DFT results

1. LaBr (space group R-3m): r2SCAN misfit strain for the best simple symmetry-preserving match to hexagonal BN(0001) 5 %